crystal & space group & case & theory & remark & mean electron mass [electron masses] \\
\hline
copper diphosphide & No. 14 & - & LDA & doubtful & 0.36 \\
InAlO3 & No. 161 & - & LDA & - & 0.28 \\
In3Al2As5 & Cm & - & PBEsol & - & 0.03 \\
ordered Ba0.5Ca0.5HfO3 & No. 225 & - & vdW-DF-cx & - & 0.48 \\
ordered Ga0.2Al0.8As & No. 8 & -1% uniaxial strain along [001] & PBEsol & doubtful & 0.32 \\
HfSiO4 & I-4m2 & - & PBEsol & doubtful & 1.65 \\
KLaHf2O6 & No. 25 & - & PBEsol & - & 0.63 \\
bromine trifluoride & No. 36 & +2% uniaxial strain along [001] & rev-vdW-DF2 & - & 1.47 \\
BiSb3S6 & - & nanosheet, +0.5% uniaxial strain in its plane, at right angles to a shortest lattice vector & PBE & - & 0.55 \\
Cs4HgCdTe2 & R-3m & - & PBE & - & 0.33 \\
ScSnGeSbSe5 & No. 156 & -1% biaxial strain in the (0001) plane & r²SCAN & - & 0.62 \\
Sr2HfGeO6 & No. 225 & - & r²SCAN+D3(BJ)-ATM & - & 0.89 \\